First-principles data

| compound | symmetry | theory | E_form [eV per atom] |
|---|---|---|---|
| Ge1 In2 K2 O6 | #12 | r2SCAN meta-GGA | -1.83 |
| Ru2 Y2 Zn1 | #71 | r2SCAN meta-GGA | -0.36 |
| La4 N1 Sn2 | #139 | r2SCAN meta-GGA | -1.07 |
| Al1 Ni2 | #62 | r2SCAN meta-GGA | -0.50 |
| C9H16O5S | #4 | r²SCAN+rVV10 | -0.40 |
| Ga1 N1 O1 Zn1 | #156 | r2SCAN meta-GGA | -1.06 |
| Ir1 Pt1 Zn1 Zr1 | #119 | r2SCAN meta-GGA | -0.86 |
| C24H24I6N12O2 | P-1 | r²SCAN+rVV10 | -0.08 |
| As1 Bi1 La3 | #62 | r²SCAN+rVV10 | -1.25 |
| Li2 P1 Pt1 | #160 | r2SCAN meta-GGA | -0.81 |
| BaRh2Sn2 | P21/c | r2SCAN meta-GGA | -0.66 |
| Ba8 Ga2 Zn1 | #12 | r2SCAN meta-GGA | -0.20 |
| Ba5PdSe4 | I4/mmm | r²SCAN+rVV10 | -1.99 |
| Mo2 Na1 O8 Tl3 | #164 | r2SCAN meta-GGA | -1.82 |
| Br2 Ca1 Cu1 O2 Sr1 | #107 | r²SCAN+U+rVV10 | -2.23 |
| Ba3 Ge1 Se4 | #6 | r²SCAN+rVV10 | -1.78 |